Calculated properties

Compound  System  Method  Remark  r_min(projectile–F) over the trajectory [Å]  r_min(projectile–O) over the trajectory [Å]  r_min(projectile–Si) over the trajectory [Å]  Maximum recoil energy of any O target atom [eV]  Maximum recoil energy of any Si target atom [eV]  Maximum recoil energy of any F target atom [eV]
amorphous SiO2 with fluorine, reconstructed  one impact of a neutral 50 eV Ar atom, perpendicular impact, aimed 0.56 Å laterally from a F atom lying 1.4 Å beneath the top and 0.92 Å from a Si atom 2.3 Å beneath the top, 0 K slab  r²SCAN molecular dynamics  one trajectory, not a mean; a learned potential made the glass  1.41  1.99  1.64  21.22  4.69  28.26